YTaN<sub>2</sub>O [Pmc2<sub>1</sub>, orthorhombic]; r2SCAN; lowest optical phonon at the zone centre (negative if imaginary): 90.82 cm⁻¹; mean electronic relative permittivity: 7.797; long-wavelength refractive index (mean over directions): 2.792